DFT results

Compound & Space group & System & measured & Theory & Remark & Result \\
\hline
Ga6 N1 P5 & C222 & (001)-plane biaxial strain: +1.2% & - & GFN1-xTB (tight binding) & - & volume 21.1 Å³/atom \\
Ba2 O6 Pb1 Sn1 & P4/mmm & - & - & GGA-PBE & - & formation energy -1.91 eV/atom \\
NaScHfTiO6 & F-43m & - & - & MACE-MPA-0 (machine-learned potential) & - & lowest optical phonon at the zone centre (negative if imaginary) -330.4 cm⁻¹ \\
ordered Sc$_{0.75}$In$_{0.25}$N & C2/m & - & - & GGA-PBEsol & - & mean electron effective mass 0.36 m_e \\
O8 Si3 Ti1 & P$\bar{4}$m2 & +2% [001] uniaxial strain & - & r²SCAN & - & computed band gap 4.61 eV \\
As3 Bi1 Co2 Ni2 & Pmm2 & under 20 GPa & - & SevenNet-0 (machine-learned potential) & - & volume 13.7 Å³/atom \\
Co1 Fe1 & Cmmm & under 6 GPa & Co1 Fe1 (Pm-3m) at ambient pressure: ordered moment = 2.9 μB (for Fe) & GGA-PBE & - & density of states within about 0.2 eV of the Fermi level 0.880 states/eV per atom; mean Fermi velocity 3.667 10⁵ m/s; spin polarisation near the Fermi level -60.75 %; largest spin moment on one atom 2.515 μB \\
O5 Ta2 & I4/mmm & - & - & GGA-PBE & without LO-TO splitting & highest zone-center phonon frequency 1016 cm-1 \\
hübnerite (manganese(II) tungstate) & - & magnetic moments reversed on every other (001) plane & MnWO4 (P2/c): ordered moment = 4.42 μB (for Mn) & r²SCAN & - & largest spin moment on one atom 4.383 μB \\
CsCl-type TiNi & - & under 9 GPa & TiNi (austenite, Pm-3m) at ambient pressure: band gap = 0 eV (metallic, no gap) & r²SCAN & - & computed band gap 0.00 eV \\
ZrAsBr & - & sheet, +4% biaxial strain in its plane & - & GGA-PBEsol & - & energy relative to the unstrained cell 24.59 meV/atom; mean in-plane stress, positive in tension 2.233 N/m \\
Ti2Ag & I4/mmm & at 1.5 GPa & - & GGA-PBEsol & - & density of states within about 0.2 eV of the Fermi level 0.724 states/eV per atom; mean Fermi velocity 3.268 10⁵ m/s \\